Compound  Case  Functional  Remark  Energy barrier for migration along [21̄1̄0] of the pair formed by Si on a Ru site and a Ru vacancy [eV]  Energy barrier for migration along [011̄0] of the pair formed by Si on a Ru site and a Ru vacancy [eV]  Em^[21̄1̄0] (Si interstitial/interstitialcy) [eV]  Em^[011̄0] (Si interstitial/interstitialcy) [eV]
Si diffusion along the coincidence interface of Ru(0001) with Si-terminated 3C-SiC(111)  4:3 coincidence cell, rotation angle 30°, SiC strained by 1.4% and 1.4%  r2SCAN meta-GGA  this method missed its lab check; an idealized interface  1.29  1.29  1.29  1.29